## tetragonal TlCuS [P4/nmm], N substitutional on S, 1 in 8
r2SCAN+rVV10 results
ΔE_sub: 3.02 eV

## cubic NbW₂ [Fd-3m], Y substitutional on Nb, 1 in 8
WC results
remark: doubtful: it includes the strain energy of another functional's geometry
ΔE_sub: -0.15 eV

## wolframite-type scandium niobate [P2/c], Bi substitutional on Nb, 1 in 4
HSE06 results
ΔE_sub: 7.60 eV

## rock-salt zirconium nitride [Fm-3m], Se substitutional on N, 1 in 27
PBEsol results
ΔE_sub: 4.37 eV

## MgBeCd2Te4 [P1], As substituting for Te (site 1 of 4), 1 in 16
HSE06 results
remark: doubtful: it includes the strain energy of another functional's geometry
ΔE_sub: 1.96 eV

## CaRhAl5 [P4/mmm], Zr substituting for Ca, 1 in 4
HSE06 results
ΔE_sub: -1.87 eV

## BaZrO3 [I4/mcm], C substituting for O (6-fold site), 1 in 24
r2SCAN results
ΔE_sub: 8.88 eV

## monoclinic SO₃ (sulfur trioxide) [P2₁/c], H substitutional on O (site 1 of 3), 1 in 24
r2SCAN+D3(BJ) results
ΔE_sub: 2.55 eV

## InNbO4 [P2/c], Cd substituting for In, 1 in 4
r2SCAN+D3(BJ)-ATM results
ΔE_sub: 3.44 eV

## tetragonal RhCu₃ [I4/mmm], Li substitutional on Cu (site 1 of 2), 1 in 24
PET-OMat-S (machine-learned potential) results
ΔE_sub: -0.35 eV

## triclinic Rh₃Ga₅ [P-1], Ge substitutional on Ga (site 3 of 5), 1 in 20
PBEsol results
ΔE_sub: 0.34 eV

## orthorhombic VMo₂TaS₈ [Pmm2], W substitutional on Mo (site 2 of 2), 1 in 4
PET-OMat-S (machine-learned potential) results
remark: doubtful: it includes the strain energy of another functional's geometry
ΔE_sub: 0.15 eV

## trigonal Ba₃Zr₂TaO₉ [P-3m1], Y substitutional on Zr, 1 in 4
r2SCAN results
ΔE_sub: -0.81 eV

## Mg3CdTe4 [P-4m2], Sb substituting for Te (next to 2 Cd and 2 Mg), 1 in 16
PET-OMat-S (machine-learned potential) results
ΔE_sub: 1.57 eV

## Ga3AlN2P2 [Amm2], Ge substituting for Ga (site 1 of 2), 1 in 18
LDA results
remark: doubtful: it includes the strain energy of another functional's geometry
ΔE_sub: 0.78 eV

## orthorhombic MgCuSb [Cmc2₁], Se substitutional on Sb, 1 in 8
HSE06 results
ΔE_sub: -0.06 eV